gaseous MoSCl4⁺, doublet, rearranged, cation of: tetrachlorosulfidomolybdenum / ωB97X-D3(BJ) / Mo–S interatomic distance 2.178 angstrom / closest Mo-Cl distance 2.165 angstrom
monolayer GaSe-type AlS on a polar monolayer of CuInP2S6, √3×√3 on 1×1 cells, rotated by 30°, the polar layer strained to fit, the polar layer's dipole away from GaSe-type AlS, which lies on its side without the Cu / rev-vdW-DF2 with spin-orbit coupling (remark: not checked against measurements) / valence band offset (GaSe-type AlS's edge minus the polar layer's) 0.106 eV / valence band edge of GaSe-type AlS relative to the vacuum below the polar layer -5.943 eV / conduction band offset (GaSe-type AlS's edge minus the polar layer's) 0.700 eV / conduction band edge of GaSe-type AlS relative to the vacuum below the polar layer -3.867 eV
amorphous phase of In-Ga-Zn-O with 2:1:1 cation stoichiometry, Ga atom (bonded to 4 O; 3.86 Å from the defect) at an O vacancy holding one H (charge -1; as H on metal; the missing O was bonded to 3 In and 1 Zn; nearest metals Zn at 1.9 Å, In at 2.2 Å, In at 2.2 Å, In at 2.8 Å and Zn at 3.5 Å) / LAK on r2SCAN geometries (remark: such values missed their lab check; a learned potential made the glass; it may ionize in a larger cell; metals trap two of the electrons, and in HSE06 such forms are almost never as stable as charge +1) / NQCC C_Q for Ga-71 12.5 MHz
Si (Fd-3m) doped with 1.56 at.% substitutional Al (7.7×10²⁰ cm⁻³), periodically doped with neutral impurities, r2SCAN cell parameters from before doping, excluding SOC / DFT (r2SCAN) (remark: not checked against measurements) / distance of EF below the VB edge 0.240 eV / height of the conduction-band minimum (CBM) above the Fermi energy 0.951 eV
HfF4 (100), reaction Hf* + 4 F* + HCOOH(g) → Hf vacancy + HfF3(HCOO)(g) + HF(g) at a top Hf atom (originally bonded to 6 F), 1.52 nm² surface cell / rev-vdW-DF2//r2SCAN+rVV10 (remark: r2SCAN+rVV10 missed its lab check on which materials etch) / overall reaction energy per atom removed 2.95 eV
gaseous OAc, name: the neutral radical of the acetato ligand / ωB97M-V//ωB97X-D3(BJ) (remark: not checked against measurements) / VIE 11.15 eV / adiabatic ionisation potential (AIP) for forming the rearranged cation 7.61 eV / vertical electron affinity EA_v 2.57 eV / vertical photodetachment energy of the anion 3.63 eV
amorphous indium-gallium oxide (1:2 In:Ga), Ga atom (bonded to 6 O; to 5 O without the defect; 3.92 Å from the defect) at interstitial H (charge -1; as a hydroxyl; nearest metals Ga at 2.5 Å, In at 2.6 Å, Ga at 2.7 Å, In at 2.7 Å and In at 3.5 Å) / DFT (r2SCAN) (remark: not checked against measurements; a learned potential made the glass; metals trap two of the electrons, and in HSE06 such forms are almost never as stable as charge +1; includes a lasting rearrangement of the glass; without the cell's charged background, about 0.2 eV higher per unit of positive charge; with the core hole its sign may differ) / initial-state Ga 1s binding energy relative to the average for gallium in the defect-free film -0.33 eV / initial-state contribution to the Ga 1s binding energy shift, referenced to the same atom with no defect present 0.33 eV
CH3 on an a-HfO2 surface with an OH density of 6.7 nm⁻², 0.84 intact molecules per nm² / RPBE-D3//r2SCAN+rVV10 (remark: not checked against measurements; one small patch, and a learned potential made the glass) / electronic adsorption energy ΔE_ads, exothermic negative -0.24 eV
alpha-calcium fluoride, arsenic on the calcium site (AsCa) / DFT (r2SCAN) / no. of unpaired e⁻ (charge +3) 0.0 / no. of unpaired e⁻ (charge +1) 0.0 / no. of unpaired e⁻ (charge 0) 1 / no. of unpaired e⁻ (charge -1) 0.0 / no. of unpaired e⁻ (charge -2) 1 / no. of unpaired e⁻ (charge -3) 0.0
an O vacancy near the interface of amorphous HfO2 on amorphous SiO2, 3.1 Å into the amorphous SiO2 from interface 1, at a site bonded to 2 Si / hybrid DFT (HSE06) (remark: one site in one model) / net spin polarization N↑ − N↓ in charge state +1 1 μ_B / d_min(Si–Si) across the vacancy, q = +1 4.35 angstrom / peak single-atom spin from Hirshfeld population analysis, on Si, in the +1 charge state 0.67 μ_B
gas-phase dissociative ionization e⁻ + BMe2(NEt2) → BMe(NEt2) + CH3⁺ + 2 e⁻ / B2GP-PLYP-D3(BJ)//ωB97X-D3(BJ) (remark: not checked against measurements) / thermochemical onset at 0 K 14.04 eV
bond scission of adsorbed Al(CH3)3Cl that gives Al(CH3)3* and Cl* on ruthenium (0001) / harmonic transition-state theory on rev-vdW-DF2 (remark: this method missed its lab check on barriers; the barrier may be far too high, as the path may not begin at the reactant's lowest pose; further bonds break past the saddle) / log10 of the site-normalized backward rate constant in s⁻¹ at unit coverages, 300 °C 2.5
Ga–P bond cleavage in Ga(OH)2(H2O)-PH2 (a cluster model of GaP) by HF in aqueous solution, 6 additional explicit water molecules, 1 M etchant, alternative to the lowest pathway found, incoming group binds to the metal first / r2SCAN-D4/SMD//B3LYP-D4 (remark: this method missed its lab check; the metal has fewer neighbors than in many solids, so may react far more easily than its film; the metal may hold too few waters; ωB97M-V's barriers on metals are below measured ones) / Gibbs energy of activation at 25 °C taken as the largest increase from the reactants or any preceding minimum 65.4 kJ mol⁻¹
Al-substituted 4H-SiC (P63mc, 2.78% of Si atoms replaced, dopant density 1.3×10²¹ cm⁻³), neutral impurity under periodic boundary conditions, hexagonal-layer site surrounded by 4 C, site-symmetry group 3m, cell held at the undoped r2SCAN lattice, without spin-orbit coupling / DFT (r2SCAN) (remark: the same calculation in HSE06 missed its lab check; another form is close in energy, and other methods may prefer it) / hole optical mass 1.17 m_0 / plasma energy Ep without background dielectric screening 1.26 eV
TiN (100), bare, WF6 adsorbed on a full inhibitor layer of bis(dimethylamino)dimethylsilane (bound by SiMe2(NMe2)2 → SiC4H12N* + C2H6N*; 1.1 per nm²), 1.78 nm² supercell / transition-state theory on optB88-vdW//r2SCAN+rVV10 (remark: not checked against measurements; with estimated vibrations) / Arrhenius activation energy of molecular desorption at 400 °C 2.96 eV / log10[k_des,mol (s⁻¹)] at 250 °C -10.6 / log10[k_des,mol (s⁻¹)] at 400 °C -4.3 / log10[k_des,mol (s⁻¹)] at 550 °C -0.2
amorphous phase of In-Ga-Zn-O with 1:3:6 cation stoichiometry, In atom (with a share of the trapped electrons; neighbours O at 2.06, 2.11 and 2.41 Å; nearest metal Zn at 2.57 Å; 2.63 Å from the defect) at interstitial H (charge -1; as a hydroxyl; nearest metals Zn at 2.4 Å, Zn at 2.4 Å, In at 2.6 Å, Zn at 2.7 Å and Zn at 2.7 Å) / HSE06 on r2SCAN geometries (remark: such values missed their lab check, which had only other elements; a learned potential made the glass; metals trap two of the electrons, and in HSE06 such forms are almost never as stable as charge +1) / ¹¹⁵In nuclear quadrupole coupling constant (C_Q) 460 MHz / asymmetry parameter η of the electric field gradient tensor 0.05